DFT results

## the gas-phase dissociative ionization e⁻ + GeH3(iPr) → GeH3 + iPr⁺ + 2 e⁻
ωB97M-V//ωB97X-D3(BJ) results
remark: not checked against measurements
thermochemical threshold energy at 0 K: 10.24 eV

## gas-phase dissociative ionization e⁻ + MoO(NMe2) → MoO + NMe2⁺ + 2 e⁻
CCSD(T)//ωB97X-D3(BJ) results
remark: not checked against measurements; some of this molecule's thresholds have a large triples correction; a ground state's spin is unsure; the ion is taken intact, though it has a lower isomer
thermochemical threshold energy at 0 K: 12.68 eV

## the gas-phase ion-pair formation e⁻ + ZnMeBr → ZnMe⁺ + Br⁻ + e⁻
ωB97M-V//ωB97X-D3(BJ) results
remark: not checked against measurements
thermochemical threshold energy at 0 K: 8.09 eV

## PH(CF3) + H⁻ channel of DEA to gaseous PH2(CF3)
PBE0-D3(BJ)//ωB97X-D3(BJ) results
remark: not checked against measurements
thermochemical threshold energy at 0 K: 2.79 eV